{"formula": "CaCeAs₂ (calcium cerium arsenide)", "sg": "R3̄m", "xc": "r²SCAN+rVV10", "energy offset between the first and second valence bands [eV]": 0.00}